According to r2SCAN, Cd2 Cl1 I5 Mn1 (Cm) (-1.5% [100] uniaxial strain) has a computed VBM–CBM gap of 2.18 eV.
According to r2SCAN, Ag1 K3 Na2 Te3 (Amm2) has an E_f of -1.02 eV/atom.
At the PBEsol level, Ga2 O6 Sr3 (I4/mmm) shows a computed VBM–CBM gap of 1.20 eV.
According to PET-OMAD-S (machine-learned potential), Al1 B1 In2 N4 (Amm2) has a cell volume per atom of 11.4 Å³/atom.
According to PBEsol+DMFT, Pd3 Se4 V1 (P-43m) has a largest long-lived d-shell local moment in the paramagnetic state of 0.204 μ_B, a largest instantaneous d-electron local moment of 1.816 μ_B and a quasiparticle mass renormalization of 1.129.
At the PBEsol level, Rb2LaScS4 (P2/m) shows a shear sound speed (polycrystalline) of 2.650 km/s and an elastic-constant Debye temperature T_D of 293.3 K.
According to PBEsol, GaCu3 (Pm-3m) has an E_f of -0.12 eV/atom.
At the PBEsol level, Bi1 Hf1 Ti2 (P4/mmm) shows a c13 of 73.70 GPa, a c33 of 195.6 GPa, a c44 of 74.05 GPa and a ν_VRH of 0.294.